DFT results

crystal; system; functional; remark; result
hydrogen-covered silicon (001)-2×1 surface containing rebonded SB steps; reaction SiHSiH3(g) + H* → SiH2(SiH3)* (insertion in a surface bond) at a surface Si atom that is rebonded to a step, A = 4.73 nm² per surface cell; r2SCAN+rVV10; "not checked against measurements; no saddle was found"; activation barrier (from the start of the path) 0.00 eV
Si0.5Ge0.5(100)-(2×1), with one H on each dimer atom; etch step (*Ge)2(*SiH)GeH + NF2(g) → (*Ge)2(*SiH)Ge• + NHF2(g) (NF2• taking H), 1.22 nm² cell; HSE06-D3(BJ)//r2SCAN+rVV10 with a CCSD(T) cluster correction; "this method missed its lab check on barriers; one random arrangement of the alloy; semilocal DFT tends to lower or remove radicals' barriers"; "activation barrier (from the adsorbed state) 0.56 eV; transition-state energy (relative to the separated reactants) 0.45 eV; reverse barrier (from the adsorbed products) 0.81 eV; overall barrier (largest rise from any state to a later one, desorption included) 0.56 eV"
Ge(110) surface with its remaining dangling bonds terminated by H; reaction Ge2H6(g) → GeH3* + GeH3* (dissociative adsorption) at two bonded surface atoms (bare Ge and bare Ge), A = 1.36 nm² per surface cell; rev-vdW-DF2//r2SCAN+rVV10; r2SCAN+rVV10 missed its lab check on barriers; "activation barrier (from the adsorbed state) 0.82 eV; transition-state energy (relative to the separated reactants) 0.44 eV; overall barrier (largest rise from any state to a later one) 0.82 eV"
a-Si:H (10% H, H12Si108 cell); reaction Si-Si + H2O → Si-OH + H-Si of one molecule with one Si-Si bond, at one 2.45 Å bond picked for a low transition state, with the attacked Si bonded to 1 H and 3 Si, and the leaving Si to 4 Si at angles of 109°, 119° and 122° to the bond; r2SCAN on r2SCAN+rVV10 geometries; "barely checked against measurements; a learned potential made the glass; probably about 0.2 eV too low, to judge by coupled cluster on molecules"; activation barrier (from the molecule's lowest state beside the bond) 1.09 eV
dried amorphous SiO2, with strained, exposed Si and 1.4 free OH per nm²; reaction O-H* + HfCl4 → O-HfCl3* + HCl (first ligand exchange), A = 1.45 nm² per surface cell; RPBE//r2SCAN+rVV10; "r2SCAN+rVV10 missed its lab check on barriers; a higher saddle may lie on the way; a lower path may exist; one patch of a glass that a learned potential made"; "activation barrier (from the adsorbed state) 0.66 eV; transition-state energy (relative to the separated reactants) 0.81 eV; reverse barrier (from the adsorbed products) 0.50 eV; overall barrier (largest rise from any state to a later one, desorption included) 0.81 eV"
hydroxylated monoclinic ZrO2(001), with 7.5 bridging OH per nm²; "reaction O-H* + O-Hf(C5H5)(NMe2)2* → (O)2Hf(C5H5)(NMe2)* + HNMe2 (later ligand exchange; following O-H* + HfCp(NMe2)3 → O-Hf(C5H5)(NMe2)2* + HNMe2; the grafted Hf is bonded to two O and one OH of the surface), 1.07 nm² cell"; ωB97M-V//r2SCAN+rVV10; r2SCAN+rVV10 missed its lab check on barriers; "activation barrier 0.53 eV; reverse barrier (from the adsorbed products) 0.52 eV; overall barrier (largest rise from any state to a later one, desorption included) 1.06 eV"
pristine W(110); "reaction [C5H7O2]* + MoOF4 → F* + [C5H7O2]MoOF3* at a full inhibitor layer of acetylacetone (enol) (bound by Hacac → C5H7O2* + ½ H2; 2.7 per nm²), A = 1.48 nm² per cell"; optB88-vdW//r2SCAN+rVV10; "not checked against measurements; an unconfirmed saddle; the adsorbed precursor is ionized, so this holds only at about one per cell"; activation barrier (from the adsorbed state) 0.99 eV
β-Si3N4(0001) (NH2: 6.0 nm⁻², NH: 6.0 nm⁻²); "etch step (*N)HfF3 + H2O(g) → *NH + HfF3(OH)(g) (H2O breaking the last Hf-N back bond; once the site has reacted with 2 HF; Hf in place of the reacting Si atom; the site also has a dative bond to *NH2), simulation cell of 1.50 nm²"; RPBE//r2SCAN+rVV10; r2SCAN+rVV10 missed its lab check on barriers; "activation barrier (from the adsorbed state) 0.76 eV; transition-state energy (relative to the separated reactants) 0.75 eV; reverse barrier (from the adsorbed products) 1.06 eV; overall barrier (largest rise from any state to a later one, desorption included) 0.76 eV"
bare Ru(0001) surface; "reaction Ti(NMe2)3* → Ti(NMe2)2* + NMe2* (further dissociation; following Ti(NMe2)4 → Ti(NMe2)3* + NMe2*; the grafted Ti is bonded to three Ru of the surface), A = 1.01 nm² per surface cell"; RPBE//r2SCAN+rVV10; not checked against measurements; "activation barrier 0.70 eV; reverse barrier 0.14 eV"
adsorbate-free α-Al2O3(0001); etch step CH2F2(g) → CH2F (on 1 O) + F (on 1 Al) (CH2F2 breaking its C-F bond), simulation cell of 1.37 nm²; rev-vdW-DF2//r2SCAN+rVV10; not checked against measurements; "activation barrier (from the adsorbed state) 0.70 eV; transition-state energy (relative to the separated reactants) -0.10 eV; reverse barrier 1.82 eV"
hydroxylated m-HfO2(-111) with 2.3 terminal and 2.3 bridging OH groups per nm²; reaction O-H* + MoF6 → O-MoF5* + HF (first ligand exchange), A = 1.31 nm² per surface cell; RPBE//r2SCAN+rVV10; "r2SCAN+rVV10 missed its lab check on barriers; other bonds change too"; "activation barrier (from the adsorbed state) 0.29 eV; transition-state energy (relative to the separated reactants) 0.05 eV; reverse barrier (from the adsorbed products) 0.57 eV"
amorphous InGaZnO4 with 6.9 OH per nm²; "reaction O-H* + O-AlEt2* → (O)2AlEt* + C2H6 (later ligand exchange; following O-H* + AlEt3 → O-AlEt2* + C2H6; the grafted Al is bonded to one O and one OH of the surface), 1.16 nm² cell"; rev-vdW-DF2//r2SCAN+rVV10; "r2SCAN+rVV10 missed its lab check on barriers; one patch of a glass that a learned potential made; other bonds change too; the products lie above the transition state; the saddle covers only part of the step"; "activation barrier (from the start of the path) 0.79 eV; overall barrier (largest rise from any state to a later one, desorption included) 0.88 eV"
bare TiN(100); "reaction MoO2Cl2 → MoO2Cl2* (between the inhibitors) at a full inhibitor layer of acetylacetone (enol) (bound by Hacac → C5H7O2* + ½ H2; 3.4 per nm²), less one molecule per cell,, 1.78 nm² cell"; optB88-vdW//r2SCAN+rVV10; "not checked against measurements; the adsorbed precursor is ionized, so this holds only at about one per cell; the top may be a constrained point on the way into the layer"; activation barrier (from the adsorbed state) 0.16 eV
Ga-substituted, otherwise H-terminated Si(001)-2×1 (a single Ga, paired with the first atom in its dimer); reaction Cl* + H* → HCl(g) (recombinative desorption) at neighbouring atoms of two dimers in one row (Si-Cl and Si-H), no hydrogen adsorbed on gallium, 2.36 nm^2 supercell; HSE06-D3(BJ)//r2SCAN+rVV10; "r2SCAN+rVV10 missed its lab check on barriers; a lower path may exist"; "activation barrier 2.94 eV; reverse barrier (from the adsorbed products) 0.15 eV; overall barrier (largest rise from any state to a later one, desorption included) 3.09 eV"
bare Mo(110); reaction Ru(EtCp)(dmpd) → Ru(dmpd)* + EtCp* (Ru(EtCp)(dmpd) = (2,4-dimethylpentadienyl)(ethylcyclopentadienyl)ruthenium), 1.12 nm² cell; RPBE//r2SCAN+rVV10; "r2SCAN+rVV10 missed its lab check on barriers; a higher saddle may lie on the way; crowded by its periodic images; the adsorbed molecule has a nearly broken bond"; activation barrier (from the adsorbed state) 1.12 eV
amorphous TiO2 with 4.1 OH per nm², carrying the product of O-H* + MoF6 → O-MoF5* + HF (with that O pulled off the surface in the product's settled form); reaction MoOF5* + H2 → MoHF5(OH)*, A = 1.46 nm² per cell; HSE06-D3(BJ)//r2SCAN+rVV10; "not checked against measurements; one patch of a glass that a learned potential made; the precursor's own reaction is doubtful; the reference surface relaxed to a lower form"; "activation barrier (from the adsorbed state) 2.33 eV; transition-state energy (relative to the separated reactants) 2.29 eV; reaction energy (from the separated reactants to the adsorbed products, with the surface annealed) 0.94 eV"
clean AlAs (110); "reaction Mg(C5H5)2(g) → MgC5H5* + C5H5* (dissociative adsorption; MgC5H5 goes to the As atom and C5H5 to the Al atom) at two bonded surface atoms (bare Al and bare As), A = 1.36 nm² per surface cell"; ωB97M-V//r2SCAN+rVV10; "r2SCAN+rVV10 missed its lab check on barriers; the saddle covers only part of the step"; "activation barrier (from the adsorbed state) 0.12 eV; transition-state energy (relative to the separated reactants) -1.06 eV"
AlN(0001) with 3/4 ML NH2 and 1/4 ML NH3 on the top-layer Al atoms; reaction Ru(acac)2(CO)2 → Ru(acac)2(CO)* + CO (Ru(acac)2(CO)2 = bis(acetylacetonato)dicarbonylruthenium), A = 1.00 nm² per cell; rev-vdW-DF2//r2SCAN+rVV10; "r2SCAN+rVV10 missed its lab check on barriers; crowded by its periodic images; the polar slab has an unscreened field"; activation barrier (from the adsorbed state) 2.12 eV
Ti(0001) + 3.4 F nm⁻² (terrace); etch step *TiF3 + *F → TiF4(g) (the Ti is an adatom, and takes F from the terrace), surface area of 1.19 nm² per cell; RPBE//r2SCAN+rVV10; "not checked against measurements; a higher saddle may lie on the way; its electronic state is in doubt; r2SCAN+rVV10's magnetism here may be an artefact"; "activation barrier 0.45 eV; reverse barrier (from the adsorbed products) 0.15 eV; overall barrier (largest rise from any state to a later one, desorption included) 2.69 eV"
Cu2O(100) with 5.6 bridging OH per nm² (a model of copper's native oxide), carrying the product of Ru(EtCp)2 → C14H17Ru* + H* (by C-H scission, and then H2O leaves to the gas, taking the surface's OH with it); reaction Ru(EtCp)(C7H8)* + H2 → RuH(C7H8)* + EtCpH, 1.43 nm² cell; r2SCAN+rVV10; "not checked against measurements; the precursor's own reaction is doubtful; the reference surface relaxed to a lower form; the surface rearranged as it relaxed"; "activation barrier (from the adsorbed state) 1.85 eV; transition-state energy (relative to the separated reactants) 1.75 eV; reaction energy (from the separated reactants to the adsorbed products) 1.64 eV; reaction energy (from the separated reactants to the separated products) 2.47 eV; desorption energy of the gaseous product 0.83 eV"
amorphous Ta2O5 surface bearing 4.7 OH groups per nm²; reaction O-H* + MoCl5 → O-MoCl4* + HCl, A = 1.27 nm² per cell; optB88-vdW//r2SCAN+rVV10; "r2SCAN+rVV10 missed its lab check on barriers; a higher saddle may lie on the way; includes a surface proton's move; one patch of a glass that a learned potential made; other bonds change too; the slab has a lower form"; activation barrier (from the adsorbed state) 0.34 eV
Hf2Si2O5N2 in non-crystalline form; reaction Si-N + H2O → Si-OH + H-N of one molecule with one Si-N bond, for one typical Si–N bond of length 1.7 Å, Si bound to 2 O and 2 N, departing N bound to 3 Si, Si–N–Si angles of 122° and 123° to this bond; r2SCAN+rVV10; "barely checked against measurements; a learned potential made the glass; other bonds change too; probably about 0.2 eV too low, to judge by coupled cluster on molecules; the search is unsure in glasses with a metal; the highest of 2 saddles; includes the molecule's move from another atom, where it may react more easily; the attacked bond doesn't fully break; a higher saddle may lie on the way"; activation barrier (from the molecule's lowest state beside the bond) 2.75 eV
CaMgSi2O6 in non-crystalline form; reaction Si-O + H2O → Si-OH + H-O of one molecule with one Si-O bond, single typical site, bond length 1.62 Å, target Si coordination: 4 O, leaving O coordination: 1 Si and 2 Ca, angles to the bond at O: 94°, 108°; r2SCAN+rVV10; "barely checked against measurements; a learned potential made the glass; other bonds change too; probably about 0.2 eV too low, to judge by coupled cluster on molecules; the search is unsure in glasses with a metal; the highest of 2 saddles; includes the molecule's move from another atom, where it may react more easily; a higher saddle may lie on the way"; activation barrier (from the molecule's lowest state beside the bond) 1.11 eV